DFT results

Mg₄SnSiO₈ (P3m1), +2% strain applied along the [11̄00] axis | PBEsol | computed band gap: 3.0 eV
scheelite-type BaWO4 (I41/a), -3.6% uniaxial strain along [001], other dimensions held | PBEsol | energy relative to the unstrained cell: 6.913 meV/atom | uniaxial stress, positive in tension: -3.202 GPa
scandium cobalt chromium oxide (Sc₂CoCrO₆) (R3̄) | HSE06 | formation energy: -2.7 eV/atom
Cu₆V₂S₄TeSe₃ (Cm), +0.5% (001) biaxial strain | GLLB-SC | computed smallest direct gap: 1.376 eV
RbICl₆ (R3̄m) | r2SCAN (remark: doubtful: two programs disagree under PBEsol) | median energy of the optical transitions: 4.354 eV
CoRh₂Se₂S₂ (Imma) | PBEsol | density of states within about 0.4 eV of the Fermi level: 0.585 states/eV per atom
intermetallic Ti₂NbCo₃ (Amm2), at 10 GPa | optPBE-vdW | net magnetic moment: 0.3 μB/atom
C₈H₁₆N₂O₈S₂ (P1̄), -1% strain applied along the [001] axis | HISS (remark: doubtful) | mean electron effective mass: 3.64 m_e